Relaxed structures from a DFT study of Mn on Ga's site next to interstitial N in GaN (P63mc)

They can include metastable forms, forms that only their symmetry keeps from distorting, and reference structures, such as a clean host or a free molecule. Many lattices were held, and may come from another functional. Learned potentials proposed many of the starting structures, and made any amorphous part.

A supercell with the defect (77 Ga, 1 Mn and 79 N atoms, charge +1, net moment 4 μB), relaxed in HSE06:
157
Lattice="11.1438 -2.7574 5.1846 -1.592 -8.2721 10.3692 6.3679 -5.5148 -10.3692" pbc="T T T"
N 8.033 -6.527 -8.413
Ga 6.381 -7.339 -7.769
N 9.56 -7.365 -5.82
N 12.738 -7.354 -5.828
N 6.369 -7.346 -5.82
N 4.757 -4.596 -5.805
Ga 6.372 -9.193 -5.189
Ga 7.966 -6.465 -5.155
Ga 4.775 -6.448 -5.169
Ga 11.146 -6.438 -5.183
N 6.369 -3.679 -3.254
N 6.375 -9.195 -3.234
N 9.55 -9.198 -3.225
N 12.73 -9.19 -3.229
N 15.923 -9.161 -3.23
N 4.775 -6.437 -3.226
N 7.947 -6.442 -3.217
N 11.1 -6.429 -3.232
N 3.183 -3.677 -3.221
Ga 4.779 -10.113 -2.628
Ga 7.96 -10.119 -2.592
Ga 11.14 -10.118 -2.591
Ga 14.316 -10.122 -2.597
Ga 6.358 -7.364 -2.585
Ga 9.531 -7.363 -2.582
Ga 12.657 -7.356 -2.585
Ga 4.779 -4.597 -2.597
Ga 7.954 -4.598 -2.593
Ga 15.659 -7.408 -2.51
N 6.4 -12.886 -0.693
N 4.742 -10.127 -0.673
N 7.955 -10.127 -0.63
N 11.143 -10.112 -0.638
N 14.329 -10.105 -0.644
N 6.359 -7.379 -0.631
N 9.546 -7.363 -0.632
N 12.725 -7.352 -0.634
N 3.178 -7.347 -0.643
N 4.786 -4.605 -0.645
N 7.959 -4.607 -0.642
N 11.141 -4.601 -0.638
N 3.202 -1.85 -0.639
Mn 4.791 -11.957 -0.056
Ga 7.981 -11.969 -0.005
Ga 11.159 -11.95 -0.006
Ga 14.331 -11.947 -0.01
Ga 6.362 -9.218 -0.006
Ga 9.549 -9.199 0.004
Ga 12.732 -9.191 0.001
Ga 4.774 -6.44 -0.003
Ga 7.956 -6.444 -0.001
Ga 11.132 -6.435 0.008
Ga 14.301 -6.42 0.025
Ga 3.195 -3.689 -0.008
Ga 6.373 -3.683 -0.002
Ga 9.55 -3.682 -0.006
Ga 1.618 -0.928 -0.005
N 5.344 -12.281 1.655
N 11.193 -11.942 1.947
N 14.34 -11.942 1.942
N 4.26 -11.651 1.88
N 3.113 -9.107 1.948
N 1.562 -6.403 1.946
N 3.208 -3.722 1.946
N 9.559 -3.679 1.95
N 9.58 -14.722 1.954
N 8.077 -11.968 1.956
N 6.352 -9.215 1.957
N 9.544 -9.197 1.958
N 12.735 -9.186 1.953
N 4.781 -6.447 1.952
N 7.965 -6.437 1.953
N 11.142 -6.433 1.959
N 6.381 -3.686 1.952
Ga 9.652 -12.884 2.596
Ga 12.765 -12.868 2.586
Ga 7.967 -10.131 2.601
Ga 11.147 -10.107 2.59
Ga 14.323 -10.108 2.59
Ga 9.555 -7.357 2.593
Ga 12.733 -7.352 2.595
Ga 3.147 -7.284 2.593
Ga 6.383 -7.345 2.589
Ga 1.583 -4.576 2.588
Ga 4.799 -4.615 2.593
Ga 7.972 -4.596 2.589
Ga 11.149 -4.594 2.591
Ga 3.249 -1.917 2.596
Ga 6.392 -1.852 2.588
Ga 6.709 -13.065 2.705
Ga 4.697 -9.858 2.674
N 14.327 -15.584 4.509
N 9.561 -12.873 4.549
N 12.729 -12.86 4.544
N 1.59 -10.109 4.546
N 7.959 -10.114 4.55
N 11.14 -10.106 4.543
N 6.376 -7.352 4.542
N 3.185 -7.345 4.544
N 9.555 -7.346 4.545
N 12.735 -7.345 4.546
N 1.596 -4.589 4.541
N 4.787 -4.599 4.547
N 7.976 -4.578 4.548
N 6.393 -12.884 4.571
N 4.77 -10.092 4.564
N 11.153 -4.58 4.552
Ga 12.722 -14.689 5.176
Ga 4.778 -11.949 5.165
Ga 7.986 -11.939 5.213
Ga 11.142 -11.938 5.188
Ga 14.309 -11.939 5.176
Ga 3.161 -9.175 5.207
Ga 6.384 -9.182 5.2
Ga 9.553 -9.183 5.183
Ga 12.728 -9.182 5.178
Ga 1.592 -6.425 5.179
Ga 4.781 -6.434 5.186
Ga 7.969 -6.425 5.179
Ga 11.146 -6.424 5.184
Ga 3.192 -3.688 5.191
Ga 6.373 -3.673 5.185
Ga 9.568 -3.656 5.175
N 12.624 -14.685 7.133
N 7.953 -11.945 7.15
N 11.119 -11.934 7.139
N 3.183 -9.192 7.145
N 6.368 -9.19 7.141
N 9.542 -9.181 7.136
N 1.603 -6.434 7.128
N 4.78 -6.437 7.136
N 7.961 -6.429 7.131
N 11.137 -6.411 7.137
Ga 0.013 -7.36 7.741
Ga 9.538 -12.867 7.782
Ga 12.697 -12.844 7.782
Ga 1.594 -10.111 7.782
Ga 4.777 -10.115 7.772
Ga 7.958 -10.105 7.781
Ga 11.13 -10.098 7.774
Ga 3.19 -7.354 7.777
Ga 6.37 -7.352 7.773
Ga 9.553 -7.345 7.771
N 4.786 -10.121 9.723
N 7.962 -10.114 9.73
N 11.147 -10.109 9.726
N 3.204 -7.363 9.728
N 6.377 -7.354 9.722
N 9.556 -7.348 9.724
Ga 11.135 -11.947 10.364
Ga 3.2 -9.2 10.365
Ga 6.371 -9.191 10.358
Ga 9.554 -9.19 10.352
N 11.148 -11.959 12.313
N 6.377 -9.188 12.312
N 9.561 -9.193 12.303
Ga 7.967 -10.107 12.923

A supercell with the defect (77 Ga, 1 Mn and 79 N atoms, charge +1, net moment 2 μB), relaxed in HSE06:
157
Lattice="11.1438 -2.7574 5.1846 -1.592 -8.2721 10.3692 6.3679 -5.5148 -10.3692" pbc="T T T"
N 7.974 -6.397 -8.41
Ga 6.336 -6.962 -7.64
N 12.736 -7.354 -5.822
N 9.546 -7.348 -5.817
N 4.773 -4.566 -5.822
N 6.368 -7.268 -5.748
Ga 6.355 -9.156 -5.236
Ga 9.554 -9.182 -5.181
Ga 11.148 -6.431 -5.182
Ga 4.746 -6.39 -5.143
Ga 7.989 -6.4 -5.138
N 6.359 -9.189 -3.278
N 9.545 -9.191 -3.235
N 12.729 -9.188 -3.227
N 15.86 -9.066 -3.227
N 4.767 -6.423 -3.209
N 7.965 -6.433 -3.204
N 11.136 -6.435 -3.229
N 3.199 -3.665 -3.243
N 6.37 -3.676 -3.226
Ga 4.777 -10.109 -2.608
Ga 7.949 -10.106 -2.61
Ga 11.137 -10.112 -2.597
Ga 14.327 -10.081 -2.579
Ga 6.364 -7.355 -2.603
Ga 9.554 -7.355 -2.582
Ga 12.727 -7.344 -2.593
Ga 15.88 -7.251 -2.59
Ga 4.782 -4.587 -2.584
Ga 7.955 -4.597 -2.578
N 4.786 -10.115 -0.655
N 7.955 -10.11 -0.656
N 6.364 -12.873 -0.644
N 11.14 -10.114 -0.646
N 14.333 -10.098 -0.635
N 3.204 -7.373 -0.648
N 6.373 -7.36 -0.648
N 9.556 -7.354 -0.63
N 12.738 -7.347 -0.636
N 4.792 -4.599 -0.633
N 7.961 -4.596 -0.629
N 11.143 -4.594 -0.634
N 3.179 -1.842 -0.634
Ga 4.779 -11.945 -0.006
Ga 7.958 -11.945 -0.013
Ga 11.13 -11.949 0.001
Ga 14.298 -11.935 -0.008
Ga 3.195 -9.206 -0.009
Ga 6.371 -9.192 -0.005
Ga 9.549 -9.197 -0.013
Ga 12.727 -9.192 -0.015
Ga 4.787 -6.441 -0.006
Ga 7.958 -6.435 -0.008
Ga 11.145 -6.431 0
Ga 14.326 -6.41 -0.006
Ga 3.206 -3.681 -0.017
Ga 6.377 -3.675 0.006
Ga 9.55 -3.683 0.006
Ga 1.594 -0.919 -0.001
N 14.329 -11.953 1.94
N 7.978 -11.932 1.943
N 3.201 -9.222 1.945
N 9.557 -9.198 1.941
N 12.739 -9.21 1.934
N 1.64 -6.525 1.935
N 7.961 -6.428 1.949
N 3.217 -3.678 1.944
N 9.545 -14.709 1.957
N 11.143 -11.951 1.952
N 4.785 -11.939 1.952
N 6.378 -9.186 1.952
N 4.79 -6.439 1.954
N 11.152 -6.437 1.968
N 6.388 -3.674 1.961
N 9.557 -3.674 1.963
Ga 12.772 -7.375 2.533
Ga 9.555 -12.868 2.592
Ga 12.736 -12.867 2.586
Ga 6.399 -12.814 2.595
Ga 4.794 -10.108 2.595
Ga 7.969 -10.102 2.59
Ga 11.145 -10.114 2.583
Ga 14.329 -10.12 2.589
Ga 3.228 -7.408 2.591
Ga 6.381 -7.353 2.595
Ga 9.539 -7.366 2.553
Ga 1.788 -4.751 2.608
Ga 4.817 -4.601 2.593
Ga 7.972 -4.596 2.6
Ga 11.148 -4.584 2.58
Ga 3.183 -1.838 2.606
Ga 6.367 -1.835 2.595
N 14.332 -15.621 4.54
N 6.373 -12.852 4.547
N 9.552 -12.868 4.545
N 12.74 -12.865 4.537
N 1.591 -10.092 4.541
N 4.78 -10.101 4.548
N 7.961 -10.109 4.546
N 11.151 -10.112 4.54
N 9.539 -7.374 4.52
N 12.802 -7.399 4.48
N 3.188 -7.349 4.544
N 1.585 -4.589 4.516
N 4.775 -4.594 4.546
N 6.377 -7.348 4.557
N 7.967 -4.6 4.566
N 11.145 -4.614 4.563
Ga 11.191 -6.498 4.929
Ga 12.733 -14.7 5.176
Ga 11.146 -11.954 5.179
Ga 4.78 -11.935 5.192
Ga 7.967 -11.943 5.192
Ga 3.186 -9.188 5.188
Ga 6.371 -9.191 5.191
Ga 9.556 -9.213 5.183
Ga 12.76 -9.226 5.163
Ga 1.587 -6.44 5.183
Ga 4.777 -6.432 5.186
Ga 7.969 -6.437 5.184
Ga 6.367 -3.673 5.191
Ga 9.551 -3.663 5.192
N 11.282 -6.917 6.888
N 12.702 -14.666 7.129
N 7.949 -11.967 7.141
N 11.134 -11.952 7.131
N 9.518 -9.258 7.143
N 3.18 -9.189 7.141
N 6.357 -9.197 7.143
N 1.587 -6.431 7.129
N 4.769 -6.434 7.137
N 7.937 -6.437 7.186
N 10.646 -5.989 7.514
Mn 9.503 -7.403 7.747
Ga 9.546 -12.87 7.777
Ga 12.725 -12.845 7.772
Ga 1.59 -10.105 7.776
Ga 4.766 -10.112 7.782
Ga 7.931 -10.14 7.785
Ga 11.145 -10.126 7.766
Ga 3.176 -7.352 7.775
Ga 6.335 -7.37 7.793
Ga -0.004 -7.347 7.769
N 4.769 -10.111 9.735
N 7.943 -10.121 9.736
N 11.14 -10.104 9.719
N 3.176 -7.355 9.727
N 6.351 -7.355 9.737
N 9.509 -7.355 9.679
Ga 11.142 -11.943 10.365
Ga 3.181 -9.191 10.371
Ga 6.358 -9.194 10.375
Ga 9.536 -9.209 10.35
N 11.144 -11.943 12.322
N 6.365 -9.191 12.325
N 9.55 -9.186 12.302
Ga 7.959 -10.103 12.956
